Computed values

* m-HfO₂(1̄11) fluorinated to 18.3 F atoms/nm², one impact of a neutral 25 eV Ar atom, incident at 55° from the normal, on a line that passes 1.85 Å from F 1.2 Å above the top and 0.91 Å from F 0.9 Å above the top, slab at 0 K, at the moment of the greatest force on the projectile: r²SCAN+rVV10 on r²SCAN geometries (remark: not checked against measurements; one trajectory, not a mean) potential energy (relative to the slab at rest and the projectile far away) 11.02 eV
* Si(100)-(2×1):F with one F per dimer Si atom, one impact of a neutral 25 eV F atom, incident along the normal, aimed at a point 0.1 Å from the highest Si atom, on a line that passes 0.59 Å from F 1.5 Å above the top and 0.10 Å from Si at the top, slab at 0 K, at the moment of the greatest force on the projectile: PBEsol on r²SCAN geometries (remark: not checked against measurements; one trajectory, not a mean) potential energy (relative to the slab at rest and the projectile far away) 6.29 eV
* β-Si3N4(0001) with 6.0 Si-H and 6.0 NH per nm², one impact of a neutral 25 eV Ar atom, incident along the normal, aimed at a point 0.1 Å from the highest Si atom, on a line that passes 0.90 Å from H 1.0 Å above the top and 0.10 Å from Si 0.1 Å below the top, slab at 0 K, at the moment of the greatest force on the projectile: DFT (r2SCAN) (remark: not checked against measurements; one trajectory, not a mean) potential energy (relative to the slab at rest and the projectile far away) 14.63 eV
* bare TiN(100) surface, one impact of a neutral 50 eV Ar atom, incident along the normal, on a line that passes 1.08 Å from N at the top and 1.12 Å from Ti 0.2 Å below the top, slab at 0 K, at the moment of the greatest force on the projectile: DFT (r2SCAN) (remark: not checked against measurements; one trajectory, not a mean) potential energy (relative to the slab at rest and the projectile far away) 23.13 eV
* freestanding monolayer h-BN, one impact of a neutral 5 eV F atom, incident along the normal, on a line that passes 0.71 Å from B at the top and 0.73 Å from N at the top, slab at 0 K, at the moment of the greatest force on the projectile: RPBE on r²SCAN geometries (remark: not checked against measurements; one trajectory, not a mean) potential energy (relative to the slab at rest and the projectile far away) 2.69 eV